| Formula | Space group | System | Functional | Remark | Result |
|---|---|---|---|---|---|
| InAlO₃ | R3c, No. 161 | +1% equibiaxial strain in (0001) | PBEsol | - | strain energy 2.693 meV per atom; half-trace of the in-plane stress tensor (compression negative) 4.477 GPa |
| PbCdSSe | R3m, No. 160 | +2% uniaxial deformation along [0001] | revTPSS | - | strain energy 1.572 meV per atom; applied uniaxial stress (σ > 0 for tension) 1.064 GPa |
| Ge₃Si₃N₈ | Imm2, No. 44 | under biaxial strain of +2.25% in the (100) plane, other dimensions fixed | MACE-MPA-0 (machine-learned potential) | - | strain energy 17.97 meV per atom; half-trace of the in-plane stress tensor (compression negative) 12.94 GPa |
| TiPtSi | Pnma, No. 62 | under biaxial strain of +1.6% in the (001) plane, other dimensions fixed | PBE | - | strain energy 9.653 meV per atom; half-trace of the in-plane stress tensor (compression negative) 6.191 GPa |
| Y₆ScAlN₈ | C2/m, No. 12 | ε = -3% along [001], all other strain components zero | PBEsol | - | strain energy 12.73 meV per atom; applied uniaxial stress (σ > 0 for tension) -10.40 GPa |
| WMo₃Se₈ | P6̄m2, No. 187 | -1% uniaxial deformation along [11̄00] | GFN1-xTB (tight binding) | - | strain energy 0.845 meV per atom; applied uniaxial stress (σ > 0 for tension) -1.386 GPa |
| W₃Mo₅N₈ | P3m1, No. 156 | ε = +2.4% along [0001], all other strain components zero | r2SCAN | doubtful | strain energy 12.92 meV per atom |
| Sc₂In₂AlGaN₆ | Pm, No. 6 | +0.5% equibiaxial strain in (010) | PBE | - | strain energy 0.639 meV per atom; half-trace of the in-plane stress tensor (compression negative) 2.007 GPa |
| YScInN3 | I4mm | -2% biaxial strain in the (100) plane | SCAN | - | strain energy 15.11 meV per atom; half-trace of the in-plane stress tensor (compression negative) -8.840 GPa |
| CdInAlO₄ | R3m, No. 160 | -1.6% equibiaxial strain in (112̄0) | PBEsol | - | strain energy 4.669 meV per atom; half-trace of the in-plane stress tensor (compression negative) -3.681 GPa |
| GeSi₅N₈ | Pm, No. 6 | -2% equibiaxial strain in (010) | PET-OMAD-S (machine-learned potential) | - | strain energy 13.61 meV per atom; half-trace of the in-plane stress tensor (compression negative) -10.26 GPa |
| 2H delafossite AuAlO₂ | - | +1% equibiaxial strain in (0001) | SevenNet-0 (machine-learned potential) | - | strain energy 1.999 meV per atom; half-trace of the in-plane stress tensor (compression negative) 2.751 GPa |
| CdZnS₂ | R3m, No. 160 | -3% equibiaxial strain in (0001) | AM05 | - | strain energy 15.14 meV per atom; half-trace of the in-plane stress tensor (compression negative) -3.673 GPa |
| TiBiFe₂O₆ | R3, No. 146 | under biaxial strain of +2% in the (0001) plane, other dimensions fixed | MACE-MPA-0 (machine-learned potential) | - | strain energy 9.961 meV per atom; half-trace of the in-plane stress tensor (compression negative) 6.514 GPa |
| HfNbO₄ | P4̄m2, No. 115 | -0.75% uniaxial deformation along [100] | PET-OMat-S (machine-learned potential) | - | strain energy 0.374 meV per atom; applied uniaxial stress (σ > 0 for tension) -1.591 GPa |
| TiSi₃C₄ | P4̄m2, No. 115 | +1.2% uniaxial deformation along [001] | GFN1-xTB (tight binding) | - | strain energy 0.904 meV per atom; applied uniaxial stress (σ > 0 for tension) 2.152 GPa |
| scandium orthoaluminate (ScAlO₃) | Cm, No. 8 | under biaxial strain of +2% in the (100) plane, other dimensions fixed | PBE | doubtful | strain energy 8.438 meV per atom |
| gallium monotelluride (GaTe) | - | 2D sheet, strained +1.5% along both in-plane axes | PET-OMat-S (machine-learned potential) | - | strain energy 3.491 meV per atom; mean in-plane 2D stress (positive = tensile) 0.968 N/m |
| hafnium titanate (HfTiO₄) | I4̄m2, No. 119 | +2% uniaxial deformation along [001] | PBE | - | strain energy 2.043 meV per atom; applied uniaxial stress (σ > 0 for tension) 2.464 GPa |
| AgGaSeTe | Cc, No. 9 | -2.4% equibiaxial strain in (001) | PBEsol | - | strain energy 5.561 meV per atom; half-trace of the in-plane stress tensor (compression negative) -1.367 GPa |
| In₃GaAlSb₅ | Cm, No. 8 | -3% equibiaxial strain in (100) | PET-OMat-S+D3(BJ) (machine-learned potential) | - | strain energy 15.01 meV per atom; half-trace of the in-plane stress tensor (compression negative) -2.548 GPa |
| cubic strontium titanium oxide | Pm3̄m, No. 221 | under biaxial strain of +3% in the (001) plane, other dimensions fixed | rigid-ion Morse (force field) | - | strain energy 23.23 meV per atom; half-trace of the in-plane stress tensor (compression negative) 9.465 GPa |
| Ga8P3As2Sb3 | Pm | +2.4% biaxial strain in the (100) plane, other dimensions held | PBE | - | strain energy 11.66 meV per atom; half-trace of the in-plane stress tensor (compression negative) 3.099 GPa |
| WMo₃S₈ | Cm, No. 8 | ε = +2% along [010], all other strain components zero | PET-OMAD-S+D3(BJ) (machine-learned potential) | - | strain energy 4.879 meV per atom; applied uniaxial stress (σ > 0 for tension) 4.764 GPa |